Within MACE-MPA-0 (machine-learned potential), Zn2SiAs3 in Cm is found to have an energy of formation of -0.14 eV/atom. Within HSE06 hybrid DFT, TiRu4Al3 in P4/mmm (remark: doubtful: it includes the strain energy of another functional's geometry) is found to have an energy of formation of -0.92 eV/atom. Within DFT (PBEsol), Mo4WCr7V2Ta2 in I-42m is found to have an energy of formation of 0.03 eV/atom. AgCrTi2 in P4/mmm was studied in RPA@r2SCAN, where its energy of formation equals 0.03 eV/atom.